Computed values

At the HSE06 with spin-orbit coupling level, Pb2AlTaO6 (Fm-3m) shows an Eg,dir − Eg (HSE06+SOC) of 0.00 eV and a HSE06 band gap reduction due to spin-orbit coupling of 0.39 eV. At the r2SCAN level, LaRu3Si2 (Cccm) shows a density of 8.35 g/cm³, a ΔE vs. competing phases of 99 meV/atom, an atomisation energy per atom of 6.05 eV atom⁻¹ and a DOS at EF of 0.62 per eV per atom. According to r2SCAN, Gd2AgGa3 (P3m1) has a net magnetic moment μ of 0.0 μ_B/atom. At the PET-MAD, harmonic, on a structure that the potential relaxed and DFT didn't level, AcCdInO4 (Pnma) shows a lowest Γ-point optical phonon frequency from a machine-learned potential (negative if imaginary) of 42 cm-1, a ML-potential frequency of the top Gamma-point phonon excluding the LO shift of 515 cm-1, a minimum phonon frequency over cell-doubling q-points with a machine-learned interatomic potential (negative values denote imaginary frequencies) of 30 cm-1, an imaginary soft-mode frequency from an ML potential (most negative value, 0 if none) of 0 cm-1, a phonon ω_max (MLIP) of 533 cm-1 and a mean phonon frequency ⟨ω⟩ (MLIP) of 252 cm-1. According to HSE06, PbIF (P4/nmm) has a formation energy from the elements of -1.6 eV atom⁻¹. According to r2SCAN, NpMoB4 (Pbam) has a mean atomic volume of 11 Å3/atom. At the r²SCAN+rVV10 level, CaOsN2 (Cm) (spin-paired calculation) shows a density of 9.55 g/cm³ and an atomisation energy per atom of 5.55 eV atom⁻¹. According to r2SCAN, La2RhIr3Si4 (Ibam) has a net magnetic moment μ of 0.0 μ_B/atom. At the PBE level, CuNi2F6 (C2/m) shows a formation energy from the elements of -1.6 eV atom⁻¹. According to r²SCAN+U, LiSrLaFeO6 (Cm) has a net magnetic moment μ of 0.2 μ_B/atom. According to r²SCAN+rVV10, Cs2SnBr2Cl2 (I4/mmm) has a formation energy from the elements of -1.7 eV atom⁻¹. At the r²SCAN+U level, CsNi2F6 (Imma) shows a net magnetic moment μ of 0.6 μ_B/atom. According to a learned potential, harmonic, on a structure that the potential relaxed and DFT didn't, KMnVO4 (I-4) (element: K) has a lowest Γ-point optical phonon frequency from a machine-learned potential (negative if imaginary) of 70 cm-1, a ML-potential frequency of the top Gamma-point phonon excluding the LO shift of 860 cm-1, a minimum phonon frequency over cell-doubling q-points with a machine-learned interatomic potential (negative values denote imaginary frequencies) of -27 cm-1, an imaginary soft-mode frequency from an ML potential (most negative value, 0 if none) of -27 cm-1 and a phonon ω_max (MLIP) of 913 cm-1. According to r2SCAN, La2VO5 (I4mm) has a net magnetic moment μ of 0.0 μ_B/atom. According to r²SCAN+U, Na2UF6 (P4/nmm) has a formation energy from the elements of -3.5 eV atom⁻¹. According to r²SCAN+rVV10, Cs2In2Br5Cl (I4mm) has a density of 4.27 g/cm³, a ΔE vs. competing phases of 21 meV/atom and an atomisation energy per atom of 3.03 eV atom⁻¹.